First-principles data

orthorhombic HfO<sub>2</sub> (hafnium dioxide) (space group Pca2<sub>1</sub>), O–Zr complex (O<sub>i</sub>–Zr<sub>Hf</sub>), charge -1, spin 1/2, about C1 symmetry, nucleus: O with 3 Hf at 2.03 to 2.18 Å, 2.37 Å from the atom with the most spin | HSE06 hybrid DFT (remark: this charge is never the stable one; the electron may be partly the host's own) | PAW-sphere p spin population of the atom 0.014 electrons